{"compound": "NiCuSb2", "space_group": "P-3m1, trigonal", "method": "r²SCAN", "bulk modulus [GPa]": 102}
{"compound": "V5Ge4", "space_group": "P212121, orthorhombic", "method": "r²SCAN", "density [g/cm³]": 6.83, "energy above competing phases [meV/atom]": 77, "cohesive energy [eV/atom]": 4.62, "states at Fermi level [per eV per atom]": 0.44}
{"compound": "Th5Tc3", "space_group": "P63/mcm, hexagonal", "system": "(0001) slab", "method": "GGA-PBEsol", "work function [eV]": 2.96}
{"compound": "monoclinic lithium zirconate", "space_group": "C2/c, monoclinic", "method": "r2SCAN+rVV10", "formation energy [eV/atom]": -3.01, "measured": "formation enthalpy = -1762.3 kJ/mol (298 K)"}
{"compound": "Zr4SiAs", "space_group": "P4/mcc, tetragonal", "method": "r²SCAN", "net magnetic moment [μB/atom]": 0.00}
{"compound": "Bi8Cd16Sb7PO48", "space_group": "R3", "method": "r2SCANh", "formation energy [eV/atom]": -1.39}
{"compound": "Ni7B3", "space_group": "P63mc, hexagonal", "method": "r2SCAN+rVV10", "formation energy [eV/atom]": -0.26}
{"compound": "B2 FeCo", "space_group": "Pm-3m, cubic", "system": "(110) slab", "method": "r²SCAN", "adsorption energy of whole H2O in r2SCAN [eV]": -0.46}
{"compound": "CdInAsTe", "space_group": "R3m", "system": "(11-20) surface", "method": "r²SCAN", "surface energy [J/m2]": 0.37}
{"compound": "Te2O3F2", "space_group": "P-1, triclinic", "system": "(1-10) slab", "method": "r2SCAN+rVV10", "surface energy [J/m2]": 0.34}
{"compound": "Sr3Ga4O9", "space_group": "P-1, triclinic", "method": "G0W0@r2SCAN", "calculated band gap by G0W0 [eV]": 5.56}
{"compound": "LuFe2Si2", "space_group": "I4/mmm, tetragonal", "method": "r²SCAN", "formation energy [eV/atom]": -0.56}
{"compound": "Zr3Mn4Ge4", "space_group": "Immm", "system": "(121) surface", "method": "r²SCAN", "remark": "on (121), with the saddle 0.29 eV below the gas", "barrier to splitting gaseous NH3 in r2SCAN [eV]": 0.00}
{"compound": "Ti4WC5", "space_group": "C2/m, monoclinic", "method": "r²SCAN", "net magnetic moment [μB/atom]": 0.00}
{"compound": "oxygen difluoride", "space_group": "Aea2, orthorhombic", "method": "r2SCAN+rVV10", "density [g/cm³]": 2.16, "energy above competing phases [meV/atom]": 88, "cohesive energy [eV/atom]": 1.56}
{"compound": "FeCo4Ga", "space_group": "P3m1, trigonal", "method": "r²SCAN", "shear modulus [GPa]": 95, "Young's modulus [GPa]": 244}